ScAl2N3 in Immm was studied in PET-OMat-S (machine-learned potential), where its mean atomic volume equals 9.6 A^3/atom.
HfTiAu2 in P4mm was studied in WC, where its mean atomic volume equals 17.7 A^3/atom.
LiF2H in P63/mmc, No. 194 was studied in DFT-PBEsol (remark: doubtful: two programs disagree under PBEsol), where its low-frequency dielectric constant equals 7.3.
Mg4ZnO5 in I4/mmm (at 9 GPa) was studied in DFT-r2SCAN, where its a-axis length equals 2.934 Å, its c-axis lattice parameter equals 20.74 Å, its crystal density equals 4.514 g cm⁻³, its mean nearest-neighbour distance equals 2.063 Å, its minimum first-shell distance around Zn equals 2.074 Å and its maximum first-shell bond length around zinc equals 2.106 Å.